DFT results

Within r2SCAN, Sc4GaTe3 (P2/c) is found to have a bulk modulus of 64 GPa.
orthorhombic Ga4Cr (Pnnm) was studied in r2SCAN, where its bulk modulus equals 61 GPa.
Within r2SCAN, CaTeF6 (Fm-3m) is found to have a bulk modulus of 57 GPa.
tetragonal Al2BeS4 (I-42m) was studied in r2SCAN, where its bulk modulus equals 62 GPa.